Simulation summary

| Crystal | Symmetry | System | Theory | Result |
|---|---|---|---|---|
| FeNi2Ge2As | Pnma | double counting: fixed, bands: r2scan, kelvin: 600 | r2SCAN+DMFT at 600 K with a fixed double counting, paramagnetic | DMFT-calculated electronic gap of the paramagnet 0.0 eV; max. long-lived local moment mz (DMFT, PM phase) 0.74 Bohr magnetons; largest equal-time local moment ⟨m_z²⟩^(1/2) from dynamical mean-field theory (DMFT) 1.84 Bohr magnetons |
| calcium copper tin sulfide (CaCuSnS2) | No. 6 | - | DFT-r2SCAN | volumetric mass density 4.37 g/cm3; ΔE vs. competing phases 43 meV/atom; E_coh 4.17 eV atom⁻¹; electronic density of states at the Fermi level N(EF) 0.08 per eV per atom |
| magnesium aluminum selenide (MgAl2Se4) | No. 65 | - | r2SCAN+rVV10 | shear modulus of elasticity 26 GPa; elastic modulus 69 GPa |
| AgTaS3 | Cmcm | - | r2SCAN+rVV10 | magnetic moment 0.00 Bohr magnetons per atom |
| copper iridium oxide (CuIrO2) | No. 2 | - | DFT-r2SCAN | volumetric mass density 10.96 g/cm3; ΔE vs. competing phases 92 meV/atom; E_coh 4.82 eV atom⁻¹; electronic density of states at the Fermi level N(EF) 0.46 per eV per atom |
| intermetallic Na2MgIn7(001) slab | No. 115 | - | DFT-r2SCAN | specific surface energy 0.62 J/m^2 |
| intermetallic Fe2Ga3Al5 | No. 63 | - | DFT-r2SCAN | average volume per atom 14.8 Å³/atom |
| yttrium chromium molybdenum oxide (YCr2Mo5O12) | No. 146 | - | r2SCAN+U | average volume per atom 11.7 Å³/atom |